With r²SCAN, we obtain for InHfTi2N4 [P2/m] a volume per atom of 10.9 Å³ per atom. With r²SCAN, we obtain for BaGaSiF [P4/nmm] a volume per atom of 21.7 Å³ per atom. With r2SCAN+D3(BJ), we obtain for C2Cl4N3As [Cmcm] a volume per atom of 20.0 Å³ per atom. With PET-OMat-S (machine-learned potential), we obtain for Ag3TeSe4 [Cmmm] (-1% [001] uniaxial strain) (remark: doubtful: the cells may differ in a second way, such as a distortion that only some of them made, so their differences needn't come from the stated change) a volume per atom of 22.9 Å³ per atom.